[harmonic transition-state theory on rev-vdW-DF2] the reaction CH3CCH2* → CH2CCH2* + H* on Al-terminated NiAl(100) (remark: this method missed its lab check on barriers): log10 of the forward rate constant in s⁻¹ (200 °C) = 3.7, log10 of the forward rate constant in s⁻¹ (300 °C) = 5.3, log10 of the forward rate constant in s⁻¹ (400 °C) = 6.4, log10 of the backward rate constant in s⁻¹ (300 °C, per site at unit coverages) = 1.1
[harmonic transition-state theory on r²SCAN+rVV10//rev-vdW-DF2] decomposition of N2O* to N2* + O* over Mo(110) in the presence of coadsorbed cyclopentadienyl (Cp) at 2.3 nm⁻², 1.75 nm² cell (remark: the same calculation in rev-vdW-DF2 missed its lab check on clean surfaces' barriers; an adsorbed state may be short-lived; it may split as it lands): log10 of the forward rate constant in s⁻¹ (200 °C) = 12.8, log10 of the forward rate constant in s⁻¹ (300 °C) = 12.9, log10 of the forward rate constant in s⁻¹ (400 °C) = 13.0
[harmonic transition-state theory on rev-vdW-DF2] elementary step CHCHCCH* + * → CHCCHC* + H* on Rh(100) (remark: this method missed its lab check on barriers): log10 of the forward rate constant in s⁻¹ (200 °C) = 6.9, log10 of the forward rate constant in s⁻¹ (300 °C) = 8.0, log10 of the forward rate constant in s⁻¹ (400 °C) = 8.8, log10 of the backward rate constant in s⁻¹ (300 °C, per site at unit coverages) = 7.3
[harmonic transition-state theory on rev-vdW-DF2] reaction Al(N(CH3)2)(dmap)* → Al(dmap)* + N(CH3)2* on Al-terminated Ni2Al3(10-11), dmap: 1-dimethylamino-2-propoxide (remark: this method missed its lab check on barriers): log10 of the forward rate constant in s⁻¹ (200 °C) = 2.6, log10 of the forward rate constant in s⁻¹ (300 °C) = 4.5, log10 of the forward rate constant in s⁻¹ (400 °C) = 5.8, log10 of the backward rate constant in s⁻¹ (300 °C, per site at unit coverages) = 4.3